First-principles data

With optB88-vdW, we obtain for the (001) face of monoclinic Ag<sub>3</sub>TeS<sub>3</sub> in P2<sub>1</sub>/m (8.1 Å film) a density of states within about 0.2 eV of the Fermi energy of 0.351 states/eV per atom.